Calculated properties

tetragonal tungstic oxide (P4/ncc); HSE06@PBE; calculated min. direct gap 2.751 eV [observed: WO3 (P21/c): smallest direct gap 3.5 eV (direct optical gap, photoelectrochemical)]
VCoSi (F-43m); DFT-PBEsol; electron band mass 0.34 m0
Mg<sub>2</sub>CrMoO<sub>8</sub> (Amm2), uniaxial [100] strain of -1.5%; DFT-HSE06 (remark: doubtful: the run may have ended in a false, metastable or unconverged electronic or spin state); calculated min. direct gap 3.898 eV
Zn<sub>7</sub>S<sub>6</sub>Se (Imm2); MACE-MPA-0 (machine-learned potential); G<sub>Hill</sub> 30.45 GPa; Young's modulus (Voigt–Reuss–Hill average) 79.59 GPa; Poisson's ratio (Voigt–Reuss–Hill average) 0.307; longitudinal wave velocity of the polycrystalline aggregate 5.112 km/s; S-wave velocity of the polycrystalline material 2.699 km/s; elastic Debye temperature θ<sub>D</sub> 327.2 K